Within GGA-PBEsol, silicon disulfide (space group #5) is found to have a formation energy per atom of -0.52 eV/atom. When SiS2 (Ibam) is measured, the formation enthalpy is -250.6 kJ/mol (298 K).
Within r2SCAN+rVV10, zirconium silicate (space group #119) is found to have a formation energy per atom of -3.17 eV/atom. Experimentally, ZrSiO4 (tetragonal, I41/amd) has a formation enthalpy of -1990 kJ/mol.
AuCu3-type Tl<sub>3</sub>La was studied in SCAN (remark: doubtful: it includes the strain energy of another functional's geometry), where its formation energy per atom equals -0.49 eV/atom. Experimentally, Tl3La (Pm-3m) has a formation enthalpy of -43.27 kcal/mol, or -0.4691 eV/atom (AuCu3 type, 298 K, DTA).
Within PET-OMat-S (machine-learned potential), HfZrV2Si4 (space group Pm) is found to have a formation energy per atom of -0.61 eV/atom.
Within PET-MAD-S 1.6 (machine-learned potential), In<sub>3</sub>ScN<sub>4</sub> (space group #156) is found to have a formation energy per atom of -0.57 eV/atom.
MgSiPAs (space group #160) was studied in LDA, where its formation energy per atom equals -0.10 eV/atom.
SnSi4C5 (space group Imm2) was studied in GGA-PBE, where its formation energy per atom equals -0.01 eV/atom.
Within PET-OMat-S (machine-learned potential), MnGa<sub>2</sub>Si (space group #225) (remark: not the ground state) is found to have a formation energy per atom of 0.32 eV/atom.
SnSiO<sub>4</sub> (space group #7) was studied in r²SCAN, where its formation energy per atom equals -2.25 eV/atom.
Sn4ZnTe5 (space group I4/mmm) was studied in LAK (remark: doubtful: it includes the strain energy of another functional's geometry), where its formation energy per atom equals -0.11 eV/atom.
Within GGA-PBE, WSnO<sub>5</sub> (space group #38) is found to have a formation energy per atom of -1.76 eV/atom.
BiPbSbTe<sub>4</sub> (space group #119) was studied in GGA-PBEsol, where its formation energy per atom equals -0.10 eV/atom.
Sc<sub>2</sub>YN<sub>3</sub> (space group #71) was studied in WC (remark: doubtful: it includes the strain energy of another functional's geometry), where its formation energy per atom equals -1.95 eV/atom.
PbSbO<sub>3</sub> (space group #221) was studied in GGA-PBE, where its formation energy per atom equals -1.09 eV/atom.
Within GGA-PBEsol, ZrBaTe<sub>3</sub> (space group #194) (remark: doubtful: it includes the strain energy of another functional's geometry) is found to have a formation energy per atom of -1.23 eV/atom.
ZrHfSi<sub>2</sub>O<sub>8</sub> (space group #12) was studied in SevenNet-0 (machine-learned potential), where its formation energy per atom equals -2.94 eV/atom.